crystal	space group	case	functional	remark	result
Mg2Co5B4	Fmmm	-	r2SCAN meta-GGA	-	bulk modulus B_0 182 GPa
TbAsO4	I41/amd	-	r2SCAN meta-GGA	-	ΔE_f -2.64 eV atom⁻¹
Na2CdS2	P3m1	-	HSE06 hybrid DFT	-	calculated VBM–CBM gap 2.01 eV
ordered CdTe0.8Se0.2	P3m1	-	r2SCAN meta-GGA	-	lowest antisite pair formation energy 3.63 eV
AgAsO3	R-3	-	HSE06 hybrid DFT	or more	smallest HSE06-calculated vertical energy difference between the electron band and the next band near the CB edge 3 eV
Sr4Ta3O10	I4/mmm	-	r2SCAN meta-GGA	-	mass density 7.51 g/cc; formation energy ΔE_cp relative to the most competing phases 77 meV/atom; crystal binding energy relative to isolated atoms 6.60 eV atom⁻¹; D(E_F) 0.23 per eV per atom
beta-PbO2	P42/mnm	(110) surface	r2SCAN+U+rVV10	-	ionization energy 7.81 eV
Ru2NbAl	Fm-3m	(110) surface	RPA, on RPBE's structures	-	ΔE_H* (RPA) -0.69 eV
orthorhombic MgGeN2	Pna21	-	DD-r2SCANH with spin-orbit coupling	-	excess of the smallest direct bandgap over the fundamental bandgap at the DD-r2SCANH level 0.00 eV
Sn2Se5	P1	-	r2SCAN+rVV10	-	modulus of rigidity 15 GPa; E-modulus 39 GPa
TaW4	R-3m	(11-20) surface	r2SCAN meta-GGA	-	E_vac − E_F 4.78 eV
BiIn3Te2	I4/mmm	-	r2SCAN+rVV10	-	modulus of rigidity 24 GPa; E-modulus 62 GPa
Sc3RuSi3	Pnma	(001) surface	r2SCAN+rVV10	-	surface energy per unit area 1.69 J/m^2
FeRh3Al4	P4/mmm	-	r2SCAN meta-GGA	-	mass density 7.58 g/cc; formation energy ΔE_cp relative to the most competing phases 13 meV/atom; crystal binding energy relative to isolated atoms 5.34 eV atom⁻¹; D(E_F) 0.15 per eV per atom
Sc4Mg3	I4/mmm	-	r2SCAN+rVV10	the magnetic order is undecided	maximum on-site magnetic moment 0.35 μ_B; J_s 0.03 T; absolute spin polarisation at the Fermi level 21 %
LaPd3Si2	C2/m	-	r2SCAN meta-GGA	-	magnetic moment 0.00 μB/atom